First-principles data

Crystal; System; Functional; Remark; Lattice constant along the armchair direction [angstrom]; in-plane lattice constant along zigzag [angstrom]; Thickness between the outermost atomic planes [angstrom]; Cation off-centering along the armchair direction [angstrom]; in-plane electric polarisation (P_2D) [pC/m]; Cation effective charge over the full polar displacement [e]
an SnS-type monolayer of GeSe; at -2% strain along the armchair axis with the other axis held, relaxed from a polar start; DFT-LDA; not checked against measurements; 3.945; 3.913; 2.65; 0.178; 233; 6.3